Simulation summary

At the r2SCAN on HSE06 geometries level, the (H_i–Mg_Ti) defect complex in rutile titanium(IV) oxide [P42/mnm] (charge 0, spin 1/2, about C1 symmetry, nucleus: Ti with 6 O at 1.84 to 2.09 Å, 2.09 Å from the atom with the most spin) (remark: this charge is never the stable one; in a test radical the isotropic part was over 25% off the all-electron value) shows an isotropic part of the ⁴⁷Ti hyperfine tensor of 4.70 MHz and a ⁴⁷Ti anisotropic hyperfine coupling b (A∥ = a + 2b) of -0.21 MHz. At the DD-PBE0 on HSE06 geometries level, the (Ti_Hf–C_O) defect complex in monoclinic hafnium(IV) oxide [P21/c] (charge +1, spin 1/2, on the O site with 3 Hf at a mean 2.08 Å, about C1 symmetry, nucleus: Ti with 1 C at 1.96 Å and 6 O at 1.99 to 2.23 Å, part of the defect, 1.96 Å from the atom with the most spin) (remark: transition-metal guests' couplings missed their lab check; this charge is never the stable one; much of the isotropic part may be the PAW potential's error; the orbital term is left out, and may be large) shows an isotropic part of the ⁴⁷Ti hyperfine tensor of 2.53 MHz.